The (001) surface of V10Mo in C2/m (16.8 Å film) was studied in r²SCAN+SOC, where its DOS within ~0.2 eV of EF equals 1.450 states/eV per atom.